compound, symmetry, system, functional, result, experiment
Co2PtNiAs2, No. 189, -, GGA-PBE, lattice constant a 6.508 Å; lattice constant c 6.531 Å; density 10.85 g/cm³; mean distance to the nearest neighbour 2.380 Å, -
TiVCo2Si2, Pmc21, -2.4% uniaxial strain along [001], GGA-PBE, lattice constant a 3.666 Å; lattice constant b 6.900 Å; lattice constant c 5.878 Å; density 6.094 g/cm³; mean distance to the nearest neighbour 2.352 Å; shortest distance from Co to its first shell of neighbours 2.244 Å, -
chalcopyrite MgSiN2, I-42d, -1% uniaxial strain along [001], GGA-PBEsol, lattice constant a 4.626 Å; lattice constant c 7.911 Å; density 3.154 g/cm³; mean distance to the nearest neighbour 1.839 Å; shortest distance from Mg to its first shell of neighbours 2.099 Å; longest distance from Mg to its first shell of neighbours 2.099 Å, "unstrained MgSiN2 (Pna21): density = 3140 kg/m³, or 3.14 g/cm³ (ceramic, 300 K)"
TaNbO4, Cmmm, -, GGA-PBEsol, lattice constant a 6.972 Å; lattice constant b 6.979 Å; lattice constant c 2.880 Å; density 8.008 g/cm³; mean distance to the nearest neighbour 2.013 Å; shortest distance from O to its first shell of neighbours 1.998 Å, -
ordered Sc0.5In0.25Al0.25N, No. 10, -, GGA-PBE, lattice constant a 5.399 Å; lattice constant b 3.184 Å; lattice constant c 5.513 Å; density 5.350 g/cm³; mean distance to the nearest neighbour 2.195 Å; β of the conventional cell 109.6 °, -
Al2B2N3P, No. 160, -, PBE+D3(BJ), lattice constant a 2.727 Å; lattice constant c 35.93 Å; density 3.200 g/cm³; mean distance to the nearest neighbour 1.721 Å, -
ordered TiSi0.5Ge0.5, No. 47, uniaxially strained by -3% along [001], GGA-PBEsol, lattice constant a 3.667 Å; lattice constant b 3.792 Å; lattice constant c 4.231 Å; density 5.545 g/cm³; mean distance to the nearest neighbour 2.637 Å; shortest distance from Ge to its first shell of neighbours 2.637 Å, -
MnSb2F12, -, "two-dimensional (2D) nanosheet, in-plane uniaxial ε = +0.75%, ⊥ shortest lattice translation", r2SCAN meta-GGA, lattice constant a 5.097 Å; lattice constant b 5.571 Å; mean distance to the nearest neighbour 1.911 Å; height between the outermost atoms 7.370 Å; shortest distance from Mn to its first shell of neighbours 2.112 Å; longest distance from Mn to its first shell of neighbours 2.120 Å, -
GeSiC, Imm2, +2% biaxial strain in the (001) plane, GGA-PBEsol, lattice constant a 3.436 Å; lattice constant b 3.488 Å; lattice constant c 14.49 Å; density 4.312 g/cm³; mean distance to the nearest neighbour 2.060 Å; shortest distance from C to its first shell of neighbours 1.988 Å, -
TiRuO4, No. 65, -, GGA-PBE, lattice constant a 6.547 Å; lattice constant b 6.662 Å; lattice constant c 2.968 Å; density 5.463 g/cm³; mean distance to the nearest neighbour 1.972 Å; shortest distance from O to its first shell of neighbours 1.955 Å, -
ordered Ba0.5Sr0.5TiO3, No. 44, uniaxially strained by +2.4% along [100], GGA-PBEsol, lattice constant a 5.723 Å; lattice constant b 7.789 Å; lattice constant c 5.611 Å; density 5.532 g/cm³; mean distance to the nearest neighbour 2.047 Å; shortest distance from Ti to its first shell of neighbours 1.870 Å, -
Mn3S2Se, No. 119, ferromagnetic configuration, GGA-PBE, lattice constant a 4.054 Å; lattice constant c 17.19 Å; density 3.621 g/cm³; mean distance to the nearest neighbour 2.464 Å, -